Calculated properties

Sn2Ge3C (Cm), Ga_Ge (next to 1 Ge and 3 Sn), sublattice concentration 1/18
functional: BEEF-vdW
density of states within about 0.4 eV of the Fermi level: 0.101 states/eV per atom

Ba7Al10 (R-3m)
functional: r2SCAN meta-GGA
density of states within about 0.4 eV of the Fermi level: 0.429 states/eV per atom

LaAg3Al2 (P6/mmm)
functional: DFT (PBEsol)
density of states within about 0.4 eV of the Fermi level: 0.569 states/eV per atom

Pd3In (Pm-3m), Ru_In, sublattice concentration 1/8
functional: HISS
density of states within about 0.4 eV of the Fermi level: 0.399 states/eV per atom
spin polarisation near the Fermi level: -5.91 %
largest spin moment on one atom: 2.876 μB